Co2In3 (space group P-3m1, trigonal) | DFT-PBEsol | formation enthalpy: 0.03 eV atom⁻¹
ZnTiN2 (space group I-42d) | WC (remark: doubtful: it includes the strain energy of another functional's geometry) | formation enthalpy: -0.91 eV atom⁻¹
CaMgTe2 (space group R-3m, rhombohedral) | DFT-PBEsol | formation enthalpy: -1.23 eV atom⁻¹
Ba2SrPbTe4 (space group P2/m, monoclinic) | vdW-DF3-opt1 | formation enthalpy: -1.45 eV atom⁻¹
MgCu2SiS4 (space group I-42m, tetragonal) | DFT-PBEsol | formation enthalpy: -0.75 eV atom⁻¹
SrTlAlTeSe3 (space group Aem2, orthorhombic) | DFT (r2SCAN) | formation enthalpy: -1.08 eV atom⁻¹
HfTaGe (space group Ima2, orthorhombic) | DFT (LDA) | formation enthalpy: -0.53 eV atom⁻¹
AgHg2GaSe2S2 (space group Fmm2) | hybrid DFT (HSE06) | formation enthalpy: -0.44 eV atom⁻¹
Cs2Li2Cd2Se3S (space group C2, monoclinic) | DFT (r2SCAN) | formation enthalpy: -1.26 eV atom⁻¹
PbSiC3 (space group R-3m, rhombohedral) | optB88-vdW (remark: doubtful: it includes the strain energy of another functional's geometry) | formation enthalpy: 0.97 eV atom⁻¹
LaY2In3 (space group P4/mmm) | hybrid DFT (HSE06) | formation enthalpy: -0.62 eV atom⁻¹
CuAl2S3Br (space group Cm, monoclinic) | PET-MAD-S 1.6 (machine-learned potential) | formation enthalpy: -1.12 eV atom⁻¹
Cs2TeBr4I2 (space group I4/mmm, tetragonal) | DFT (LDA) | formation enthalpy: -1.35 eV atom⁻¹
Cd4SSe2Te (space group Cm) | DFT (LDA) (remark: doubtful: it includes the strain energy of another functional's geometry) | formation enthalpy: -0.50 eV atom⁻¹
Pt5Cu (space group Cmmm, orthorhombic) | SCAN+rVV10 (remark: doubtful: it includes the strain energy of another functional's geometry) | formation enthalpy: -0.12 eV atom⁻¹
CaLiAs (space group I4/mmm, tetragonal) | PBEsol+D3(BJ) (remark: doubtful: it includes the strain energy of another functional's geometry) | formation enthalpy: -0.94 eV atom⁻¹